Computed values

formula; space group; method; effective density of states in the valence band at 300 K [per cm³]; energy separation to the next valence band of the same spin [eV]; E_VBM − E_VBM(opposite spin) [eV]
CsNiInCl₆; P312; r2SCAN+U+rVV10; 5.1e+20; 0.00; 0.31
CsTlTcF₆; P4₂nm; r2SCAN meta-GGA; 1.8e+21; 0.00; 1.96
Rb₃IrF₇; Cm; r2SCAN meta-GGA; 9.6e+20; 0.00; 0.27
NiCoCr₄S₈; F4̄3m; r2SCAN meta-GGA; 4.9e+19; 0.00; 0.03
Ba₅Mn₃O₁₂F; P6₃/m; r2SCAN+U; 3.4e+20; 0.00; 0.03
Ag₅Bi₂F₁₂; C2/m; r2SCAN meta-GGA; 4.3e+20; 0.13; 0.12
Pu₂Te₄O₁₁Cl₂; P1̄; r2SCAN meta-GGA; 1.6e+20; 0.03; 0.57
SrNpBr₆; R3̄; r2SCAN+rVV10; 2.6e+20; 0.00; 0.57
Rb₂KNiF₆; I4/mmm; r2SCAN+U; 5.7e+20; 1.10; 1.03
Rb3Np3ZrS8; R-3m; r2SCAN+rVV10; 5.2e+19; 0.00; 2.16
PaNpVO₆; P3̄1c; r2SCAN meta-GGA; 1.5e+20; 0.00; 2.03
Rb₂Pd₄U₆S₁₇; P4/mnc; r2SCAN meta-GGA; 4.7e+19; 0.00; 0.87
CsZnUTe₃; Cmcm; r2SCAN+rVV10; 8.8e+19; 0.00; 1.51
CaTi₃O(PO₄)₃; P2₁/m; r2SCAN+U; 3.1e+20; 0.01; 0.13
CsCd₂NpBr₈; P3̄; r2SCAN+rVV10; 6.2e+20; 0.06; 1.18
CuCrF₆; R3̄; r2SCAN+U; 3.4e+20; 0.00; 1.45